Simulation summary

With HSE06 ΔSCF on r²SCAN+rVV10 geometries, we obtain for an N atom (in C2H6N; bonded to 2 C, and to Zr of the surface; N-C 1.43 to 1.45 Å, N-surface Zr 2.13 Å) of the adsorbed product of the step Hf(NMe2)3* → Hf(NMe2)2* + NMe2* (earlier: Hf(NMe2)4 dissociates at its bond to NMe2) on clean monoclinic ZrO2(-111) surface (coverage 0.75 per nm²) (remark: its lab check passed, but had no case like this; the product may have lower forms) a core-level N 1s binding energy (from the vacuum level of the adsorbate-free surface, calibrated to one measured line) of 402.68 eV. With r2SCAN, we obtain for a Ga atom (bonded to 3 O and 1 H; to 4 O without the defect; 1.69 Å from the defect) at an O vacancy holding two H (charge +2; as one H on metal and a hydroxyl; the missing O was bonded to 2 Ga; nearest metals Ga at 1.8 Å, Ga at 2.0 Å, Ga at 2.7 Å, In at 3.3 Å and In at 3.5 Å) in amorphous indium gallium oxide with an atomic In:Ga ratio of 1:2 (remark: such values missed their lab check; a learned potential made the glass) a quadrupole coupling C_Q of ⁷¹Ga of -25.9 MHz and a field-gradient asymmetry η of 0.39. Calculations on the reaction CH3NH* → CH2NH* + H* on Al/Cu-terminated η2-CuAl(001) (axes b < c < a) with rev-vdW-DF2 (remark: the saddle is mainly another motion than the bond's breaking) yield a C-H distance in the transition state (breaking bond) of 2.95 Å, a magnitude of the transition state's imaginary frequency (rigid slab) of 37 cm-1, a net Bader charge on the adsorbate in the transition state of -1.10 e and a zero-point correction to the forward barrier of -0.16 eV. Calculations on the point defect Ga(C) in ditungsten carbide (space group P-31m) (the lowest of the inequivalent sites) with RPBE on r²SCAN geometries (remark: not checked against measurements) yield a solution energy (against bulk Ga and diamond) of 4.80 eV.